Task: estimate the r2SCAN result for the 193Ir Mössbauer spectrum of MgIr4Ga3 [R-3m].
Answer: mean IS (vs. metallic Ir) -1.05 mm/s